DFT results

anatase (titanium(IV) oxide), Mo<sub>Ti</sub> defect by r²SCAN with HSE06 band edges (remark: further charges may be stable) => no-phonon line energy for hole trapping by the defect in charge state +1 2.89 eV, lattice relaxation energy for hole capture by the +1 charge state 0.80 eV, mean energy of the phonons coupled to hole capture by a centre of charge +1 83 meV, lower limit of the Huang-Rhys parameter for hole capture at q = +1 9.7, classical nonradiative hole-trapping barrier (defect charge +1 before capture) 1.35 eV, emission peak energy for radiative hole capture in charge state +1 2.08 eV